Calculated properties

[r²SCAN+rVV10] Th2BiTe in P4/mmm, #123: total magnetic moment per atom = 0.00 μB per atom
[PBEsol] YTh3Si8 in P-4m2, #115: total magnetic moment per atom = 0.00 μB per atom
[r²SCAN+rVV10] Cu6As4S9 in P21, #4: total magnetic moment per atom = 0.00 μB per atom
[r²SCAN+rVV10] MgHf3S6 in C2/m, #12: total magnetic moment per atom = 0.00 μB per atom